Calculations on MgNi2Si3 [I4/mmm] with MS1 yield a density of states within about 0.4 eV of the Fermi level of 0.471 states/eV per atom.
Calculations on ScMo2AlIn3 [Cm] with hybrid DFT (HSE06) yield a calculated band gap of 0.00 eV.